{"formula": "Cs2LiSbI6", "sg": "Fm-3m", "case": "at 6 GPa", "xc": "PBE", "calculated energy gap [eV]": 1.44}
{"formula": "cubic MoLi7", "sg": "Fm-3m", "xc": "WC", "D(E) averaged from about 0.2 eV below to about 0.2 eV above E_F [states/eV per atom]": 0.475, "spin polarisation near the Fermi level [%]": -10.48, "maximum atom-resolved spin moment [μ_B]": 2.512}
{"formula": "Ca2ScVO6", "sg": "I4/m", "case": "-2% biaxial strain in the (001) plane", "xc": "LDA", "m_e* [m0]": 0.95}
{"formula": "ZrTa3Nb4N8", "sg": "P3m1", "case": "+0.75% biaxial strain in the (0001) plane", "xc": "PET-OMAD-S (machine-learned potential)", "energy relative to the unstrained structure [meV atom⁻¹]": 1.999, "average in-plane normal stress (+ tensile, − compressive) [GPa]": 4.001}
{"formula": "rhombohedral Si5C4Ge", "sg": "R3m", "xc": "rVV10", "remark": "doubtful", "D(E) averaged from about 0.2 eV below to about 0.2 eV above E_F [states/eV per atom]": 0.190}
{"formula": "hexagonal ZnSiN2 (zinc silicon nitride)", "sg": "P-6m2", "xc": "PBE+D4", "atomic volume [Å³ per atom]": 11.5}
{"formula": "tetragonal Al2PbSnO6", "sg": "P4/mmm", "xc": "vdW-DF-C09", "calculated energy gap [eV]": 0.00}
{"formula": "TiMoS4", "sg": "P-6m2", "xc": "GFN1-xTB (tight binding)", "remark": "doubtful: it relaxed to a cell whose proportions differ from the given one's by over 8%", "lowest zone-center optical phonon frequency (negative if imaginary) [cm⁻¹]": 16.45}
{"formula": "In3Ga5Se8", "case": "atomically thin sheet, strained +2% along both in-plane axes", "xc": "SevenNet-l3i5 (machine-learned potential)", "energy relative to the unstrained structure [meV atom⁻¹]": 6.058, "mean normal membrane stress (tension positive) [N/m]": 1.400}
{"formula": "cubic rubidium lead bromide", "sg": "Pm-3m", "xc": "HSE06@PBE", "calculated energy gap [eV]": 2.12}
{"formula": "monoclinic WGeSi", "sg": "C2/m", "case": "(010) biaxial strain, ε = -2.4%", "xc": "r2SCAN", "atomic volume [Å³ per atom]": 13.8}
{"formula": "trigonal PdReTe4", "sg": "P-3m1", "case": "6 GPa", "xc": "rev-vdW-DF2", "ΔV/V_0 [%]": -8.187}
{"formula": "rhombohedral TiSi6C7", "sg": "R3m", "case": "-1.5% uniaxial strain parallel to [0001]", "xc": "PBEsol", "hole effective mass m_h* harmonically averaged over directions [m0]": 3.009, "energy relative to the unstrained structure [meV atom⁻¹]": 3.636, "uniaxial stress σ (positive in tension) [GPa]": -7.195}
{"formula": "cubic Y3TlZnP4", "sg": "P-43m", "xc": "LDA", "c44 [GPa]": 4.38}
{"formula": "monoclinic MgCd3Te4", "sg": "Cm", "xc": "PBEsol", "lattice constant a [Å]": 16.91, "unit-cell parameter b [Å]": 4.570, "lattice constant c [Å]": 7.898, "density [g cm⁻³]": 5.365, "mean nearest-neighbor separation [Å]": 2.794, "∠(a, c) of the conventional cell [deg]": 117.8}
{"formula": "NbWS4", "case": "atomically thin sheet, strained +2.4% along both in-plane axes", "xc": "MACE-MPA-0 (machine-learned potential)", "remark": "without LO-TO splitting", "maximum zone-center phonon frequency (no LO-TO splitting) [cm⁻¹]": 376}